Calculated properties

Nb2W3Mo2 (space group R-3m); HSE06; density of states within about 0.4 eV of the Fermi level 0.375 states/eV per atom
Ta3Mo8 (space group C2/m); r2SCAN+rVV10; density of states within about 0.4 eV of the Fermi level 0.466 states/eV per atom
IrNiSe4 (space group No. 12), neutral missing Se atom (next to 2 Ir and 1 Ni), supercell of 36 atoms; N12; density of states within about 0.4 eV of the Fermi level 0.484 states/eV per atom
Fe13Co2Ir (space group P4/mmm); r2SCAN; density of states within about 0.4 eV of the Fermi level 0.551 states/eV per atom; spin polarisation near the Fermi level -39.66 %; shear modulus (Hill average) 90.65 GPa; Young's modulus (Hill average) 235.5 GPa; elastic constant C11 277.7 GPa; elastic constant C12 152.8 GPa
Mn3Co4Si (space group I4/mmm), Al substituting for Si, 1 in 4; PBEsol; density of states within about 0.4 eV of the Fermi level 0.611 states/eV per atom; spin polarisation near the Fermi level 79.23 %; net spin moment of the cell 50.97 μB; largest spin moment on one atom 2.806 μB
2Ha-TaSe2; r2SCAN+rVV10; density of states within about 0.4 eV of the Fermi level 0.624 states/eV per atom
RhPt2Cu8 (space group C2/m); BEEF-vdW; density of states within about 0.4 eV of the Fermi level 0.521 states/eV per atom
CaTi2O4 (space group No. 63); vdW-DF3-opt1; density of states within about 0.4 eV of the Fermi level 0.427 states/eV per atom
Y2RhPt5 (space group No. 55), neutral missing Rh atom, supercell of 32 atoms; HSE03; density of states within about 0.4 eV of the Fermi level 0.625 states/eV per atom
Hf2TaNbO8 (space group No. 35), neutral missing O atom (site 4 of 4), supercell of 24 atoms; HSE12 (remark: doubtful: the average over energy may be far from the value at the Fermi level itself, and can even change the other way); density of states within about 0.4 eV of the Fermi level 0.102 states/eV per atom
rutile-type RuO2, Mo-on-Ru substitution, substituted fraction x = 1/8; r2SCAN; density of states within about 0.4 eV of the Fermi level 0.619 states/eV per atom
Mo3Al2C (space group No. 213), Cd-on-Mo substitution, substituted fraction x = 1/12; HSE06; density of states within about 0.4 eV of the Fermi level 0.430 states/eV per atom
B2 NiAl (space group Pm-3m); WC; density of states within about 0.4 eV of the Fermi level 0.442 states/eV per atom
TiAgAl3 (space group R3m), neutral Al vacancy (next to 3 Ag and 9 Al), 35-atom cell; SOGGA11; density of states within about 0.4 eV of the Fermi level 0.614 states/eV per atom
Ti3GaCN (space group No. 164), Sn-on-Ga substitution, substituted fraction x = 1/8; LDA; density of states within about 0.4 eV of the Fermi level 0.409 states/eV per atom
Hf5In3 (space group Cmmm), neutral Hf vacancy (site 2 of 3), 32-atom cell; r2SCAN; density of states within about 0.4 eV of the Fermi level 0.798 states/eV per atom
MoCu5 (space group No. 155); HISS; density of states within about 0.4 eV of the Fermi level 0.327 states/eV per atom; spin polarisation near the Fermi level -1.98 %; largest spin moment on one atom 2.521 μB
Ba4PdRh7Cd4 (space group Cm); r2SCAN; density of states within about 0.4 eV of the Fermi level 0.780 states/eV per atom; energy of mixing from BaPd2Cd and BaRh2Cd in the Pmmn structure 7.420 meV/atom
Pd5SnSi (space group No. 123), Ge-on-Si substitution, substituted fraction x = 1/4; r2SCAN+SOC; density of states within about 0.4 eV of the Fermi level 0.201 states/eV per atom
InAu2Sb (space group No. 123); HSE06; density of states within about 0.4 eV of the Fermi level 0.346 states/eV per atom
FeCoNi3 (space group No. 156), Ru-on-Co substitution (next to 6 Co, 3 Fe and 3 Ni), Ru doping level: 25%; r2SCAN (remark: doubtful: the cells may be in different spin or electronic states, so their differences needn't come from the stated change); density of states within about 0.4 eV of the Fermi level 0.985 states/eV per atom; spin polarisation near the Fermi level -57.56 %; net spin moment of the cell 23.28 μB
Sc3HfAl8 (space group No. 156), neutral C interstitial defect, supercell of 36 atoms; LDA; density of states within about 0.4 eV of the Fermi level 0.497 states/eV per atom
IrCoNi2Al4 (space group No. 166), neutral missing Ir atom, supercell of 32 atoms; r2SCAN+rVV10; density of states within about 0.4 eV of the Fermi level 0.308 states/eV per atom; spin polarisation near the Fermi level -0.02 %; net spin moment of the cell 6.481 μB; largest spin moment on one atom 1.273 μB
L12 CrNi3, Mo-on-Cr substitution, substituted fraction x = 1/8; HSE06; density of states within about 0.4 eV of the Fermi level 0.402 states/eV per atom; spin polarisation near the Fermi level 18.07 %; net spin moment of the cell 37.81 μB; largest spin moment on one atom 3.322 μB
Ta2NbWSi8 (space group No. 10), Hf-on-Ta substitution (site 2 of 2), substituted fraction x = 1/8; OFR2 (remark: doubtful); density of states within about 0.4 eV of the Fermi level 0.261 states/eV per atom
A15 Nb3Al, Pd-on-Al substitution, substituted fraction x = 1/16; PBEsol; density of states within about 0.4 eV of the Fermi level 1.200 states/eV per atom
CoPt3 (space group No. 47); PBEsol; density of states within about 0.4 eV of the Fermi level 1.262 states/eV per atom; spin polarisation near the Fermi level -22.75 %; largest spin moment on one atom 1.982 μB [experiment: CoPt3 (Cu3Au type, Pm-3m): ordered moment = 1.64 μB (for Co, atomically ordered)]
V3GaC (space group No. 63), Si-on-C substitution, substituted fraction x = 1/6; PBEsol; density of states within about 0.4 eV of the Fermi level 0.714 states/eV per atom
keithconnite (Pd20Te7), Au-on-Pd substitution (site 3 of 4), substituted fraction x = 1/20; SG4; density of states within about 0.4 eV of the Fermi level 0.452 states/eV per atom
Fe3CoNi4 (space group R3m); r2SCAN; density of states within about 0.4 eV of the Fermi level 0.872 states/eV per atom; spin polarisation near the Fermi level -69.27 %; largest spin moment on one atom 2.791 μB
Sr3Cu9Al2 (space group No. 12), Fe-on-Cu substitution (4-fold site), substituted fraction x = 1/18; HSE06; density of states within about 0.4 eV of the Fermi level 0.369 states/eV per atom; spin polarisation near the Fermi level -0.97 %; largest spin moment on one atom 3.104 μB
W2P3 (space group No. 12); HSE06; density of states within about 0.4 eV of the Fermi level 0.258 states/eV per atom